- BaAuGe [P213], In substituting for Au, 1 in 8: r²SCAN+rVV10 DOS within ~0.4 eV of E_F 0.455 states/eV per atom
- Sr4MnRe3Si4 [I-42m]: r²SCAN+rVV10 (remark: not the ground state) DOS within ~0.4 eV of E_F 0.545 states/eV per atom, spin polarization near the Fermi level 3.60 %, largest atomic spin magnetic moment 3.628 μB, energy of mixing ΔE_mix (reference states: SrMnSi and SrReSi, both in space group P4/nmm) -50.46 meV/atom
- BaLa4FeCu4O13 [P4/m]: r2SCAN DOS within ~0.4 eV of E_F 0.155 states/eV per atom, spin polarization near the Fermi level -3.92 %, largest atomic spin magnetic moment 3.804 μB
- tetragonal Al5CuRh4 [No. 123], Co on the Rh site (CoRh) (site 2 of 2), substituted fraction x = 1/16: r²SCAN+rVV10 DOS within ~0.4 eV of E_F 0.251 states/eV per atom
- InSb-IV [No. 63], P on the Sb site (PSb) (6-fold site), substituted fraction x = 1/12: PBEsol DOS within ~0.4 eV of E_F 0.359 states/eV per atom
- Ti3Ag [P4/nmm], Li substituting for Ag, 1 in 8: HSE06 DOS within ~0.4 eV of E_F 0.783 states/eV per atom
- monoclinic Sc2SiZn2 [No. 12]: r2SCAN DOS within ~0.4 eV of E_F 0.598 states/eV per atom
- TaWSSe3 [P-3m1], neutral W-on-Ta antisite, 36-atom cell: HSE06 DOS within ~0.4 eV of E_F 0.261 states/eV per atom
- Fe2CoGe [F-43m], Al substituting for Co, 1 in 8: r2SCAN DOS within ~0.4 eV of E_F 0.518 states/eV per atom, spin polarization near the Fermi level -21.04 %, total spin magnetic moment of the cell 44.14 μB, largest atomic spin magnetic moment 2.840 μB
- trigonal Cu2Rh [No. 164], Co on the Rh site (CoRh), substituted fraction x = 1/9: r2SCAN DOS within ~0.4 eV of E_F 0.646 states/eV per atom, spin polarization near the Fermi level -16.58 %, total spin magnetic moment of the cell 3.964 μB, largest atomic spin magnetic moment 2.073 μB
- trigonal CGa6Nb10 [No. 162]: r2SCAN DOS within ~0.4 eV of E_F 0.515 states/eV per atom
- beta-Mn-type Co2Mo3N: optB88-vdW DOS within ~0.4 eV of E_F 1.014 states/eV per atom, spin polarization near the Fermi level -29.28 %, largest atomic spin magnetic moment 0.914 μB
- trigonal MoP [No. 156], Zr on the Mo site (ZrMo), substituted fraction x = 1/18: LDA (VWN) DOS within ~0.4 eV of E_F 0.439 states/eV per atom
- full-Heusler Co2GaV, Ir on the Co site (Ir_{Co}), with 25% iridium: LDA DOS within ~0.4 eV of E_F 1.015 states/eV per atom, spin polarization near the Fermi level 22.79 %
- Nb14MoRh [P4/mmm], Ta substituting for Nb (site 1 of 5), 1 in 28: HSE06 DOS within ~0.4 eV of E_F 0.860 states/eV per atom
- orthorhombic Al4Ca2CuGa3 [No. 21], Hg on the Ga site (HgGa) (5-fold site), substituted fraction x = 1/9: LDA DOS within ~0.4 eV of E_F 0.286 states/eV per atom